1. tetragonal zirconium dioxide, (100) face, thickness t = 9.1 Å: DFT-PBEsol ionisation energy 5.13 eV
2. MgFeF$_4$ (space group Cmmm, orthorhombic), (100) face, thickness t = 13.3 Å: HSEsol net spin moment 0.67 μB/atom
3. thortveitite (scandium disilicate): DFT-PBE computed largest energy gap near the Fermi level 4.392 eV, computed E$_{LUMO}$ − E$_{HOMO}$ 4.392 eV
4. Y2AsPO8 (space group I-4m2): DFT-PBEsol static dielectric constant ε$_0$ 9.8
5. HfTaB$_2$ (space group P4/mmm, tetragonal), (110) face, thickness t = 4.7 Å: r2SCAN+rVV10 work function Φ 4.95 eV
6. Nb3VN4 (space group P-6m2): DFT-PBE (remark: doubtful: it includes the strain energy of another functional's geometry) heat of formation -1.28 eV per atom
7. ZrPtSe$_2$Te$_2$ (space group Pm, monoclinic): DFT (LDA) density of electronic states g(E) within roughly 0.2 eV on either side of the Fermi level 0.164 states/eV per atom
8. Mn$_2$PtNi$_5$ (space group P4/mmm, tetragonal), Cu on the Ni site (next to 4 Mn and 8 Ni), 5% Cu doping: DFT-PBEsol density of electronic states g(E) within roughly 0.4 eV on either side of the Fermi level 1.083 states/eV per atom, electron spin polarization in an energy window around E$_F$ 16.97 %, total spin moment per cell 36.72 Bohr magnetons, largest on-site spin moment 3.242 Bohr magnetons
9. B1 vanadium monocarbide, (001) face, thickness t = 18.5 Å: PET-OMat-S (machine-learned potential) surface energy 1.00 J m⁻²; vs experiment: VC (Fm-3m): mean surface energy 1.35 J/m²
10. Al$_7$GaTe$_4$Se$_4$, 2D sheet: PBE0@PBE computed band gap E$_g$ 2.81 eV
11. TlPbPS$_4$ (space group Pnma, orthorhombic), Si on the P site, 1/4 substitution: DFT-PBEsol cell parameter a 12.49 Å, lattice constant b 6.298 Å, unit cell dimension c 8.705 Å, mean distance between the dopant and its 4 nearest neighbours 2.130 Å, relative change in volume per atom -0.235 %
12. Zn$_3$S$_2$Se (space group Cm, monoclinic), neutral Zn-site vacancy (site 1 of 6), supercell of 36 atoms: DFT-r2SCAN (remark: doubtful: the moment doesn't fit the electron count, so bands are partly filled on this k-mesh) total spin moment per cell 0.500 Bohr magnetons, largest on-site spin moment 0.054 Bohr magnetons
13. In$_2$GaAl$_3$Te$_6$, 2D sheet: revPBE (remark: doubtful) electron affinity 3.39 eV
14. 1T-titanium(IV) sulfide, neutral Ti-site vacancy, Ti-rich chemical potentials, 27 atoms per supercell, biaxial ε$_∥$ = +1.5% in (0001): PBE+D3(BJ) (remark: doubtful: the cell, or its vacuum, may be too small for this result) formation enthalpy 6.67 eV
15. Pt$_3$NiAl$_4$ (space group R3, rhombohedral): DFT-PBEsol (remark: doubtful) density of electronic states g(E) within roughly 0.4 eV on either side of the Fermi level 0.196 states/eV per atom
16. RbBa$_2$PCl$_2$ (space group P$\bar{6}$m2, hexagonal), (11$\bar{2}$0) face, thickness t = 6.7 Å: PBE0@PBE ionisation energy 3.17 eV
17. TaMo (space group Cmmm), (100) surface, 6.4 Å film: DFT-r2SCAN work function Φ 3.88 eV
18. CrMn$_3$O$_8$ (space group R$\bar{3}$m, rhombohedral): PBE+D3(BJ) density of electronic states g(E) within roughly 0.4 eV on either side of the Fermi level 0.242 states/eV per atom, electron spin polarization in an energy window around E$_F$ 96.53 %, largest on-site spin moment 2.842 Bohr magnetons
19. Ru (ruthenium metal), (111) thin film, around 11 angstroms thick, outermost ruthenium swapped out for iridium: DFT-r2SCAN density of electronic states g(E) within roughly 0.2 eV on either side of the Fermi level 1.067 states/eV per atom
20. In2Ga2AlP5 (space group Cm): B3LYP computed band gap E$_g$ 2.46 eV
21. CuBS2 (space group I-42d), (110) surface, 3.5 Å film: PET-MAD-S 1.6 (machine-learned potential) surface energy 0.27 J m⁻²
22. Cs$_2$PdCl$_4$ (cesium tetrachloropalladate(II)) (space group P4/mmm, tetragonal), neutral Cl-site vacancy, 28-atom host supercell, chemical potentials taken from the elemental phases: BLYP (remark: doubtful: it includes the strain energy of another functional's geometry) formation enthalpy 2.19 eV
23. TaMoS$_2$Se$_2$ (space group P3m1, trigonal), neutral Ta-site vacancy, supercell of 24 atoms: PBE+D3(BJ) (remark: doubtful) density of electronic states g(E) within roughly 0.4 eV on either side of the Fermi level 0.250 states/eV per atom
24. CsI (space group Fm-3m), (001) surface, 15.6 Å film: DFT (LDA) computed E$_g$^dir 3.843 eV; vs experiment: bulk CsI (Pm-3m): band gap 6.2 eV
25. Sc (scandium), (111) thin film, around 8 angstroms thick, outermost scandium swapped out for titanium: DFT-r2SCAN work function Φ 4.08 eV
26. NaSnP (space group P63mc), (11-20) surface, 5.9 Å film: DFT-PBEsol ionisation energy 3.91 eV
27. Ga$_3$PAsSb (space group P3m1, trigonal), Si on the Sb site, 1/4 substitution: DFT-PBE density of electronic states g(E) within roughly 0.4 eV on either side of the Fermi level 0.091 states/eV per atom
28. bismuth iridium niobium sulfide BiIr₂NbS₈, neutral sulfur vacancy defect (site 5 of 8) in a sheet, 36-atom supercell, elemental reference states: PET-OMat-S (machine-learned potential) formation enthalpy 0.13 eV
29. HfTiGe$_2$O$_8$ (space group Immm, orthorhombic): DFT-PBEsol static dielectric constant ε$_0$ 33.1
30. GaAl$_5$As$_2$P$_4$ (space group Cm, monoclinic): DFT-PBE D$_{calc}$ 3.847 g/cm3, ⟨d$_{NN}$⟩ 2.529 Å, cell parameter a 13.36 Å, lattice constant b 3.641 Å, unit cell dimension c 8.767 Å, β (conventional cell) 104.4 °
31. CdCl2-type nickel(II) chloride (space group R$\bar{3}$m, rhombohedral), 2D sheet, 2-layer slab: rev-vdW-DF2 cleaving energy 0.24 J m⁻²
32. TiSn2S6 (space group C2/m), sheet, 1 layer: GLLB-SC computed E$_g$^dir 1.775 eV